Computed values

At the rev-vdW-DF2//r2SCAN+rVV10 level, the reaction Zr* + 4 F* + 2 H(Me2amd)(g) → Zr vacancy + ZrF2(Me2amd)2(g) + 2 HF(g) (Me2amd = N,N'-dimethylacetamidinate) at a top Zr atom (originally bonded to 6 F; already out on the surface, 6.4 Å from its lattice site) on fluorinated m-ZrO2(-111), F areal density 18.0 × 10¹⁴ cm⁻² (on a reconstructed surface, cell area 1.33 nm²) (remark: r2SCAN+rVV10 missed its lab check on which materials etch; the last uptake includes an O atom's return to its site; the surface has many rebuilt forms, and lower ones may exist; the surface is metastable, as it has a lower form) shows an overall reaction energy per removed atom of 2.89 eV.
At the ωB97M-V//r2SCAN+rVV10 level, the reaction Hf* + 4 F* + H2(g) → Hf vacancy + HfHF3(g) + HF(g) at a top Hf atom (originally bonded to 6 F) on HfF4 surface with (-111) orientation (cell area 1.78 nm²) (remark: r2SCAN+rVV10 missed its lab check on which materials etch) shows an overall reaction energy per removed atom of 4.95 eV.
According to ωB97M-V//r2SCAN+rVV10, the reaction Si* + 4 CH3OH(g) → Si vacancy holding 4 H + Si(OCH3)4(g) at a top Si atom (originally bonded to 4 O) on amorphous SiO2 at a free-OH density of 1.4 nm⁻² (cell area 1.45 nm²) (remark: r2SCAN+rVV10 missed its lab check on which materials etch; a state may be metastable; another Si also takes a fifth neighbour, which the equation doesn't show; one patch of a glass that a learned potential made; the site is in a strained three-membered ring; the surface is metastable, as it has a lower form) has an overall reaction energy per removed atom of -2.48 eV.
At the r2SCAN+rVV10 level, the etch reaction LaCl3(s) + CF3COOH(g) → LaCl2(CF3COO)(g) + HCl(g) of bulk crystalline LaCl3 [P63/m] shows an overall reaction energy per removed atom of 3.24 eV.
According to HSE06-D3(BJ)//r2SCAN+rVV10, the reaction Zn* + 2 F* + H2O(g) → Zn vacancy + ZnF(OH)(g) + HF(g) at a top Zn atom (originally bonded to 5 F) on ZnF2(110) (1.65 nm² cell) (remark: r2SCAN+rVV10 missed its lab check on which materials etch) has an overall reaction energy per removed atom of 3.87 eV.
At the ωB97M-V//r2SCAN+rVV10 level, the etch reaction 1/2 Y2O3(s) + 3 HCl(g) + N2H4(g) → YCl3(N2H4)(g) + 1.5 H2O(g) of bulk crystalline Y2O3 [Ia-3] (remark: only r2SCAN+rVV10 has a lab check's verdict) shows an overall reaction energy per removed atom of -0.22 eV.
According to RPBE//r2SCAN+rVV10, the etch reaction FeCl2(s) + HI(g) → FeClI(g) + HCl(g) of bulk crystalline FeCl2 [C2/m] (remark: only r2SCAN+rVV10 has a lab check's verdict) has an overall reaction energy per removed atom of 0.57 eV.
At the RPBE//r2SCAN+rVV10 level, the reaction Ga* + 3 F* + 3 HBr(g) → Ga vacancy + GaBr3(g) + 3 HF(g) at a top Ga atom (originally bonded to 5 F) on five-coordinate site of GaF3(01-12) (cell area 2.01 nm²) (remark: r2SCAN+rVV10 missed its lab check on which materials etch) shows an overall reaction energy per removed atom of 0.77 eV.